First-principles data

* gas-phase dissociation V(vinyl)Cl3 → V(vinyl)Cl2 + Cl: r2SCAN-D4//ωB97X-D3(BJ) (remark: not checked against measurements) bond dissociation energy at 0 K 3.57 eV
* isolated neutral Li–Os atom pair, energies in the center-of-mass system, collision at zero impact parameter, lowest state found: scalar-relativistic PBE0 (remark: not checked against measurements; lacks spin-orbit coupling, which matters here) distance of closest approach (at 1 eV) 1.614 Å, distance of closest approach (at 3 eV) 1.464 Å, distance of closest approach (at 10 eV) 1.216 Å, distance of closest approach (at 30 eV) 0.979 Å, distance of closest approach (at 100 eV) 0.738 Å
* process TaCl₂(g) + e⁻ → TaCl(g) + Cl⁺(g) + 2e⁻: B2GP-PLYP-D3(BJ)//ωB97X-D3(BJ) (remark: not checked against measurements; includes a large, rough spin-orbit shift; a ground state's spin is unsure; spin-contaminated) thermochemical threshold energy at 0 K 18.04 eV
* SiO₂/GaN(11̄00) interface with a nearby nitrogen vacancy, 3.4 Å into the GaN from interface 2, site bonded to 4 Ga: HSE06 (remark: one site in one model; this method missed its lab check) isotropic Ga-69 hyperfine coupling of the atom with the most spin (charge state +2) 166.8 MHz
* tetragonal (P42/nmc) HfO2 with uncompensated vacancies on 3.12% of the O sites, clamped to the polar phase's (001) plane at 0% biaxial strain, in its own lowest orientation, Hf32O62 cell: r2SCAN+rVV10 (remark: not checked against measurements) shortest edge of the pseudocubic cell 5.015 Å, middle edge of the pseudocubic cell 5.037 Å, longest edge of the pseudocubic cell 5.230 Å
* clean (0001) surface of ruthenium, surface Ru atom (bonded to 9 Ru, and to W of the adsorbate; level with the adsorbate-free surface's top heavy atom) beside reacted WOCl4 (split into Cl3OW (on Ru) and Cl (on Ru)), surface concentration Γ = 0.99 nm⁻²: RPBE ΔSCF on r2SCAN+rVV10 geometries (remark: its lab check passed, but had no case like this; other products may be lower) core-level Ru 3d5/2 binding energy (from the Fermi level, calibrated to one measured line) 279.70 eV, core-level Ru 3d5/2 binding-energy shift (relative to the substrate's own line) -0.30 eV
* β-silicon nitride, chromium-for-silicon substitution, charge q = 0, 2S = 2, direction-averaged: PBEsol (partly with r2SCAN force constants) + T-matrix and Boltzmann transport (remark: the same calculation in r2SCAN missed its lab check; leaves out scattering by the defect's spin or reorientation; this method makes the pure crystal's conductivity far too high; a defect's relative effect may be much too large) threshold defect concentration (lowering the lattice thermal conductivity at 300 K by 10%) 7.6e+18 cm⁻³, threshold defect concentration (lowering the lattice thermal conductivity at 300 K by 50%) 1.2e+20 cm⁻³
* the reaction BC* → B* + C* on Al/Co-terminated CoAl(110): optB88-vdW//rev-vdW-DF2 (remark: the same calculation in rev-vdW-DF2 missed its lab check; the saddle has no imaginary mode on a rigid slab) activation barrier from the adsorbed reactant 0.83 eV
* (0001) face of bare cobalt, ordered monolayer of the phosphonic acid C2H7O3P (R-PO(OH)2 → RPO3H* + ½ H2, R = ethyl), packing density 4.76 molecules/nm², 1 per supercell: rev-vdW-DF2 mean number of bonds to the surface 3 per molecule, mean bond length from the molecule's O to the surface's Co 2.14 Å
* copper interstitial in amorphous Ta₄₀W₃₅Si₂₅, largest interstitial voids as initial sites, relaxed, arithmetic mean over sites: r2SCAN (remark: not checked against measurements; a learned potential made the glass; the glass settled further at some sites) solution energy (against bulk Cu) 0.42 eV
* cubic diamond (carbon), vacancy, M_tot = 0 μ_B at q = +2, M_tot = 1 μ_B at q = +1: DD-r2SCAN (remark: such barriers missed their lab check, and real ones can be far lower) classical capture barrier from the configuration-coordinate curves (hole capture at charge +1) 0.02 eV, Marcus capture barrier (hole capture at charge +1) 0.02 eV
* gas-phase dissociative ionization e⁻ + AlMe2(NHMe) → AlMe(NHMe) + CH3⁺ + 2 e⁻: ωB97M-V//ωB97X-D3(BJ) (remark: not checked against measurements) thermochemical threshold energy at 0 K 13.42 eV
* 4H-SiC(0001̄) that is otherwise covered with H, reaction CH3* → CH3(g) (desorption of a radical) at a surface C atom, C-H at a neighbouring site, 0.98 nm² periodic surface cell: HSE06-D3(BJ)//r2SCAN+rVV10 (remark: not checked against measurements) desorption energy 3.88 eV
* WO₂/W(110): RPBE//rev-vdW-DF2 (remark: the same calculation in rev-vdW-DF2 missed its lab check on binding energies) harmonic free energy of adsorption at 10 Pa (200 °C) -3.93 eV, harmonic free energy of adsorption at 10 Pa (300 °C) -3.65 eV, harmonic free energy of adsorption at 10 Pa (400 °C) -3.37 eV
* amorphous In-Ga-Zn oxide (In:Ga:Zn = 2:2:1), In atom (bonded to 5 O; 3.78 Å from the defect) at interstitial H (charge -1; as a hydroxyl; nearest metals Zn at 2.5 Å, In at 2.7 Å, Zn at 2.7 Å, In at 3.0 Å and Ga at 3.1 Å): HSE06 on r2SCAN geometries (remark: such values missed their lab check, which had only other elements; a learned potential made the glass; metals trap two of the electrons, and in HSE06 such forms are almost never as stable as charge +1) quadrupole coupling C_Q of ¹¹⁵In 102 MHz
* bare RuAl(110), Cl atom (bonded to Ta) of intact adsorbed TaCl5, coverage 1.00 per nm²: r2SCAN ΔSCF on r2SCAN+rVV10 geometries (remark: not checked against measurements; at best metastable, as a reacted form is lower; a charge-transfer final state, so the main line may lie higher) core-level Cl 2p3/2 binding-energy shift (relative to Cl bonded to Ta in gaseous TaCl5, 2.27 Å from its heavy neighbour, after adding the adsorbate-free surface's work function) -3.92 eV, final-state (screening) part of the Cl 2p3/2 shift (relative to Cl bonded to Ta in gaseous TaCl5, 2.27 Å from its heavy neighbour, after adding the adsorbate-free surface's work function) -2.06 eV
* a-InGaZnO (In:Ga:Zn = 2:1:1), Ga atom (bonded to 5 O at 1.85 to 1.97 Å), defect-free, melt-quenched sample 1: r2SCAN with semicore states (remark: such values missed their lab check; a learned potential made the glass) quadrupole coupling C_Q of ⁷¹Ga 8.0 MHz
* β-ZrF4(100), reaction ZrH* + 3 F* → Zr vacancy + ZrHF3(g) at a top Zr atom (originally bonded to 6 F), 1.54 nm² cell: HSE06-D3(BJ)//r2SCAN+rVV10 (remark: not checked against measurements) desorption energy of the etch product 3.07 eV
* amorphous As2Se3, reaction As-Se + H2O → As-OH + H-Se of one molecule with one As-Se bond, at one 2.52 Å bond picked for a low transition state, with the attacked As bonded to 3 Se, and the leaving Se to 2 As at an angle of 87° to the bond: PBE0-D3(BJ) on r2SCAN+rVV10 geometries (remark: a learned potential made the glass) calculated gap of the cell at Γ (before the molecule comes) 2.62 eV, calculated gap of the cell at Γ (with the molecule beside it, before it reacts) 2.54 eV, calculated gap of the cell at Γ (at the transition state) 2.57 eV, calculated gap of the cell at Γ (in the product) 2.55 eV
* zinc-blende InP in F-43m, C on In's site, neutral, 1 unpaired electron, C relaxed off the site: r2SCAN displacement of C from the lattice site 0.74 Å
* a-Ta₂O₅ slab with 4.7 surface OH per nm², reaction O-H* + Mo(C6H6)2 → O-Mo(C6H6)(C6H6·H)*, in-plane cell area 1.27 nm², pressure of the gas 10 Pa: transition-state theory on HSE06-D3(BJ)//r2SCAN+rVV10 (remark: r2SCAN+rVV10 missed its lab check on sticking probabilities; a lower path may exist; a structure isn't fully relaxed; one patch of a glass that a learned potential made; the slab has a lower form) log10 of the forward rate per site in s⁻¹, ignoring the reverse reaction (250 °C) -0.9
* C-type yttrium oxide, nitrogen-for-oxygen substitution, charge +3, spin 1, about C1 symmetry, nucleus: Y with 5 O at 2.15 to 2.38 Å and 1 N at 2.45 Å, 2.45 Å from the atom with the most spin: r2SCAN on HSE06 geometries (remark: this charge is never the stable one; the isotropic part lacks core polarization) isotropic ⁸⁹Y hyperfine coupling a 3.79 MHz, axial ⁸⁹Y hyperfine coupling b (A∥ = a + 2b) -2.34 MHz
* amorphous indium zinc oxide with an atomic In:Zn ratio of 1:3, O atom (neighbours Zn at 1.99 Å (which has 5 O), Zn at 2.04 Å (4 O), Zn at 2.08 Å (4 O), In at 2.19 Å (6 O)), defect-free quenched configuration #4, spectral broadening 1 eV, measured ZnO peak used as the energy calibration standard: LAK with a full core hole on r2SCAN geometries (remark: not checked against measurements; a learned potential made the glass) peak cross-section of the O K-edge absorption (1st of 3 peaks) 0.94 Mb, peak cross-section of the O K-edge absorption (2nd of 3 peaks) 0.84 Mb, peak cross-section of the O K-edge absorption (3rd of 3 peaks) 0.47 Mb
* gas-phase reaction GaCl3(OMe2) → GaCl3 + Me2O: ωB97M-V//PBE0-D3(BJ) (remark: this method missed its lab check) bond dissociation enthalpy at 298 K 102.8 kJ/mol, Gibbs energy of reaction at 298 K and 1 bar 58 kJ/mol, Gibbs energy of reaction at 500 K and 1 bar 26 kJ/mol, Gibbs energy of reaction at 700 K and 1 bar -5 kJ/mol